Computed values

We ran DFT-r2SCAN on an O atom (neighbours Zn at 1.99 Å (which has 4 O), Zn at 2.04 Å (4 O), Zn at 2.08 Å (5 O), In at 2.20 Å (6 O); 2.51 Å from the defect) at interstitial H (charge -1; as H on metal; nearest metals Zn at 1.6 Å, Zn at 1.9 Å, In at 2.5 Å, Zn at 2.7 Å and In at 2.8 Å) in amorphous InGaZnO4 generated with a cooling rate of 3 K/ps (remark: such values missed their lab check; a learned potential made the glass; usually not the lowest form at this charge; includes a lasting rearrangement of the glass) and found that its quadrupole coupling C_Q of ¹⁷O is 2.45 MHz and its field-gradient asymmetry η is 0.78.